Compound  Symmetry  Case  Theory  Elastic Debye temperature [K]  expt.
strontium calcium hafnium oxide SrCaHf2O6  Cmmm  -  r2SCAN+D3(BJ)-ATM  533.1  -
CsS2O6  R-3m  -  PBE  518.1  -
LiZn2 intermetallic  P6/mmm  -  PBEsol  338.3  -
W3Mo3PtAg intermetallic  Pmmm  -  r2SCAN  362.1  -
lithium tantalum niobium oxide Li2TaNbO6  P4/m  -  PBEsol  627.6  -
L12 Pt3Ni  Pm-3m  -  LDA  321.9  -
scandium yttrium aluminum oxide ScYAl2O6  P-3m1  -  PBE  692.1  -
copper zinc oxide CuZnO2  P3m1  -  PBEsol  342.9  -
strontium hafnium oxide SrHfO3  Pm-3m  on the lattice of SrMoO3  PBE  562.3  unstrained SrHfO3 (orthorhombic perovskite, Pnma): Debye temperature 490 K (ceramic, from elastic constants, 91% dense, ultrasonic pulse-echo)
In8P3As5  Amm2  -  PET-OMat-S (machine-learned potential)  254.6  -
Zn4SeTe3  P3m1  -  PBEsol  231.0  -
HgMg2S2Se  P3m1  -  PBEsol  218.5  -